DFT results

[rVV10] α-GeSe (Pnma), sheet, 1 layer: average distance from each atom to its closest neighbor = 2.581 Å, thickness excluding van der Waals radii = 2.598 Å, a = 4.005 Å, cell length b = 4.370 Å